Calculated properties

Compound & Symmetry & System & Method & Remark & Result \\
\hline
ZnGeAsP & I212121 & (011) surface, ending in half a plane of As over Zn, from the bulk band edges & r²SCAN & - & electron affinity 3.5 eV \\
α-quartz SiO2 & P3221 & C on O's site next to C on O's site & HSE & C_O–C_O(-4) may not be converged; shallow levels aren't counted & lowest stable net charge -4 e \\
Fe2AlB2 & Cmmm & (111) surface, ending in B over Fe & r²SCAN & - & directionally averaged tensile surface stress 4.2 N/m \\
Ca$_2$Ir$_2$Ge(001) surface & C2/c, monoclinic & top layer Ca, then Ir & r²SCAN & - & work function 2.5 eV \\